First-principles data

DFT (r2SCAN) predicts that Pd1 Rh5 (#65) has an interband part of Im ε(ω) at a photon energy of 3 eV of 16 and an interband part of Im ε(ω) at a photon energy of 5 eV of 3.9.
r2SCAN+rVV10 predicts that C13H24OS2 (#4) has a b-axis electron effective mass of 1.5 m0 and an electron effective mass me* along the a direction of 3.6 m0.
r2SCAN+rVV10 gives Br1 Po1 Y1 (#59) a nearest-neighbour Y–Br distance of 2.82 Å and a nearest-neighbour Y–Po distance of 3.12 Å.
DFT (r2SCAN) predicts that MgPd6Ga (Cmmm) has an interband part of Im ε(ω) at a photon energy of 0.5 eV of 86, an interband part of Im ε(ω) at a photon energy of 0.75 eV of 56, an interband part of Im ε(ω) at a photon energy of 1 eV of 34, an interband part of Im ε(ω) at a photon energy of 1.25 eV of 22, an interband part of Im ε(ω) at a photon energy of 1.5 eV of 21 and an interband part of Im ε(ω) at a photon energy of 2 eV of 20.
hybrid DFT (HSE06) gives Rb4P2S6·6H2O (#14) a theoretical direct band gap of 4.58 eV and a theoretical fundamental gap including spin–orbit effects of 4.55 eV.
DFT (r2SCAN) gives C3 La2 Mn2 (#12) a maximum ρλ over the transport axes of 35.2 ×10⁻¹⁶ Ω m².
r2SCAN shifted to the HSE06 gap gives Ce1 Li4 S8 Y3 (#166) a refractive index extrapolated to infinite wavelength of 2.15, an electronic contribution to the dielectric constant of 4.62, a refractive index at 589 nm of 2.21, a birefringence Δn at long wavelengths of 0.080, a 589 nm birefringence of 0.094 and an absorption threshold for vertical transitions at α = 1 μm⁻¹ of 2.97 eV.
DFT (r2SCAN) predicts that Au2 Cu2 Zn1 (#12) has a Vzz(Cu) of 0.95 ×10²¹ V/m², an EFG asymmetry parameter η at the Cu site of 0.97, an unsigned quadrupole coupling constant (QCC) of Cu of 5.05 MHz, a maximum copper nuclear quadrupole resonance (NQR) frequency of 2.89 MHz, a Vzz(Zn) of 2.80 ×10²¹ V/m² and an EFG asymmetry parameter η at the Zn site of 0.13.
DFT (r2SCAN) predicts that Ca4 Pd1 Rh1 (#15) has a N_3d(EF) of Ca in states/(eV·Ca atom) of 0.33, a N_4d(EF) of Rh in states/(eV·Rh atom) of 0.20 and a N_4d(EF) of Pd in states/(eV·Pd atom) of 0.064.
DFT (r2SCAN) predicts that LaPdAuGa2 (P4/nmm) has an E_form of -0.8 eV per atom.
r2SCAN+rVV10 shifted to the HSE06 gap gives KBa2P5 (Cmc21) a refractive index at 589 nm for light polarized along a of 3.69, a refractive index along the b axis at 589 nm of 2.66 and a nc(589 nm) of 3.12.
DFT (r2SCAN) gives Al1 La4 Ru1 (#15) a nearest-neighbour La–Ru distance of 2.79 Å and a nearest-neighbour La–Al distance of 3.26 Å.
hybrid DFT (HSE06) predicts that O24 P6 Sb2 Ti3 (#146) has a theoretical band gap of 3.9 eV.
DFT (r2SCAN) predicts that WFe2P12 (Pbcn) has a total DOS at the Fermi energy calculated with SOC of 0.04 per eV per atom and a cohesive energy Ec including the spin-orbit interaction of 4.16 eV per atom.
DFT (r2SCAN) gives C2 Nb2 Sc1 (#15) a N_3d(EF) of Sc in states/(eV·Sc atom) of 0.41, a N_4d(EF) of Nb in states/(eV·Nb atom) of 0.58 and a N_2p(EF) of C in states/(eV·C atom) of 0.091.
r2SCAN+rVV10 predicts that Ba5ScS6 (C2/m) has an average volume per atom of 29 Å³ per atom.
DFT (r2SCAN) gives Ni4 P2 Ta1 (#136) a bulk modulus of 236 GPa.
r2SCAN+U shifted to the HSE06 gap gives Cr2 Mn1 O6 Ti1 (#146) a refractive index perpendicular to the c axis at 589 nm of 2.44 and a nc(589 nm) of 2.40.
hybrid DFT (HSE06) predicts that Ba3 Fe2 O9 Pt1 (#164) has a theoretical band gap of 0.0 eV.
r2SCAN+rVV10 predicts that Cd1 Cl6 K1 Ru1 (#149) has an effective mass of electrons of 8.90 m0.
DFT (r2SCAN) predicts that double perovskite Pb2MgTeO6 (#148) has an E_form of -1.6 eV per atom.
DFT (r2SCAN) gives V6InGe (Pm-3) an average volume per atom of 15 Å³ per atom.
r2SCAN+rVV10 gives C18H30N12NiO8S6 (#2) a DOS effective mass md* of the conduction band of 13 m0, a conduction-band effective DOS at 300 K of 1.2e+21 per cm³, an energy difference between the first and second conduction bands of 0.47 eV, a hole effective mass mh* of 9.5 m0, a m*_DOS,h of 9.5 m0 and a Nv at 300 K of 7.3e+20 per cm³.
DFT (r2SCAN) gives Sc3Ga2Al4 (C2/m) a number of electrons in occupied 3d states per Sc atom of 2.0, a Sc 3d-band center vs. EF (occupied states) of -1.80 eV, a number of electrons in occupied 4s states per Ga atom of 1.0, a Ga 4s-band center vs. EF (occupied states) of -7.29 eV, a number of electrons in occupied 4p states per Ga atom of 2.4 and a Ga 4p-band center vs. EF (occupied states) of -3.28 eV.
DFT (r2SCAN) gives Cu2 Sc1 Si2 (#139) an average Bader charge of Sc of 1.59 e, an average Bader charge of Cu of -0.30 e and an average Bader charge of Si of -0.50 e.
DFT (r2SCAN) gives Ag5 Au2 Pd2 (#2) a Fermi-level density of states of 0.27 per eV per atom.
DFT (r2SCAN) gives Cl1 O2 Sr1 Tl1 (#11) a nearest-neighbour Tl–O distance of 2.02 Å, a nearest-neighbour Sr–O distance of 2.46 Å and a nearest-neighbour Tl–Cl distance of 2.84 Å.
DFT (r2SCAN) predicts that Ca1 Cu2 Sr1 Zn2 (#164) has a N_4d(EF) of Sr in states/(eV·Sr atom) of 0.64, a N_3d(EF) of Ca in states/(eV·Ca atom) of 0.45, a N_3d(EF) of Cu in states/(eV·Cu atom) of 0.059 and a N_3d(EF) of Zn in states/(eV·Zn atom) of 0.006.
DFT (r2SCAN) predicts that Ba1 Co2 P2 (#154) has a ΔE_hull of 236 meV atom⁻¹, an energy of cohesion of 4.28 eV per atom and a crystal density of 6.04 g/cm^3.
r2SCAN+rVV10 gives Bi2 Np1 S6 Tl2 (#12) a magnitude of ms(Np) with SOC of 2.79 Bohr magnetons and a spin contribution to the total magnetic moment with SOC of 2.88 μB per formula unit.
DFT (r2SCAN) predicts that Cu2 La3 Pt2 Si4 (#71) has a number of electrons in occupied 5d states per La atom of 2.2, a La 5d-band center vs. EF (occupied states) of -2.40 eV, a number of electrons in occupied 4f states per La atom of 0.2, a La 4f-band center vs. EF (occupied states) of -2.03 eV, a number of electrons in occupied 5d states per Pt atom of 8.9 and a Pt 5d-band center vs. EF (occupied states) of -4.12 eV.
hybrid DFT (HSE06) predicts that Bi1 Cs3 Sm2 Te6 (#12) (remark: 4f levels left out) has a theoretical band gap of 2.5 eV.